formula	symmetry	theory	result
La₂ZnNiSb₂	P6̄m2	r2SCAN	average volume per atom 25 Å³ per atom
C₃Si₂	I4₁/amd	optB88-vdW	density of states N(E) averaged over approximately EF ± 0.2 eV 0.136 states/eV per atom